Simulation summary

* amorphous SiO₂ surface at a coverage of 4.1 OH per nm², O atom (in a molecule with no bond to the surface; bonded to H and C; donating an H bond to O) of intact adsorbed CF3COOH, adsorption density 0.69 nm⁻²: r²SCAN on r²SCAN+rVV10 geometries (remark: one small patch, and a learned potential made the glass; the surface is metastable, as it has a lower form) ground-state partial charge on O from Bader analysis -1.24 e, Bader charge on core-ionised O, counting the hole's positive charge -0.91 e, change in adsorbate Bader electron population from the ground state to the core-hole state (overestimates electron transfer) 0.10